DFT results

- CsAlH₂ (Cmcm): DFT (LDA) (remark: doubtful) mean electronic relative permittivity 7.269, long-wavelength refractive index (mean over directions) 2.696
- Al₂InGaP₃Sb (Amm2): DFT-PBEsol (remark: doubtful) mean electronic relative permittivity 10.72, long-wavelength refractive index (mean over directions) 3.274
- HfZr₂SnO₈ (P4̄2m): DFT-PBEsol mean electronic relative permittivity 5.378, long-wavelength refractive index (mean over directions) 2.319, birefringence (extraordinary less ordinary index) -0.005
- AgAuS₂ (P2₁/c): SG4 (remark: doubtful) mean electronic relative permittivity 12.49, long-wavelength refractive index (mean over directions) 3.534
- HgZn₃Se₄ (Pmn2₁): DFT-PBEsol (remark: doubtful) mean electronic relative permittivity 8.592, long-wavelength refractive index (mean over directions) 2.931
- Ba₂PbBr₃I₃ (P6̄2m): DFT-PBEsol mean electronic relative permittivity 5.476, long-wavelength refractive index (mean over directions) 2.340
- H₄Hg₂N₂BrCl (Pmm2): SG4 mean electronic relative permittivity 3.978, long-wavelength refractive index (mean over directions) 1.994
- Cu₂Al₂Se₂TeS (P1): DFT-PBEsol (remark: doubtful) mean electronic relative permittivity 8.566, long-wavelength refractive index (mean over directions) 2.927
- B₅P₂AsBi₂ (P1): HLE16 mean electronic relative permittivity 11.74, long-wavelength refractive index (mean over directions) 3.426
- K₂Rh₂Se₃S (Cm): DFT-PBEsol (remark: doubtful) mean electronic relative permittivity 11.45, long-wavelength refractive index (mean over directions) 3.384
- K2PtI3Br (Amm2): DFT-PBEsol (remark: doubtful) mean electronic relative permittivity 3.572, long-wavelength refractive index (mean over directions) 1.890
- Sr₅N₂SeS (Cm): DFT-PBEsol (remark: doubtful) mean electronic relative permittivity 6.198, long-wavelength refractive index (mean over directions) 2.490
- Ca2V2O7 (C2/m): r2SCAN+D3(BJ) mean electronic relative permittivity 3.510, long-wavelength refractive index (mean over directions) 1.874
- HgAlBSnO6 (R3): DFT-PBEsol mean electronic relative permittivity 4.435, long-wavelength refractive index (mean over directions) 2.106
- Yb6O6Se2S (P-31m): DFT-PBEsol mean electronic relative permittivity 5.480, onset of strong absorption (10 per μm) 4.126 eV, reflectance at 589 nm 18.84 %, refractive index at 589 nm 2.534, extinction coefficient at 589 nm 0.000, refractive index at 193 nm 3.128
- Cs2SnCl2I2 (I4/mmm): DFT-PBEsol (remark: doubtful) mean electronic relative permittivity 4.903, long-wavelength refractive index (mean over directions) 2.214